Computed values

Task: estimate the r²SCAN+rVV10 result for HfNAt (space group Pmmn).
Answer: electron band mass 0.40 m_e

Task: estimate the r2SCAN result for Ag<sub>2</sub>BeSiTe<sub>2</sub>Se<sub>2</sub> (space group C2).
Answer: electron band mass 0.17 m_e

Q: What does vdW-DF2 give for a 2D form of InTe (space group R-3m) (1-layer slab)?
A: The electron band mass is 0.13 m_e.

Task: estimate the HSE06 result for PbCuF4 (space group C2/m).
Answer: electron band mass 1.71 m_e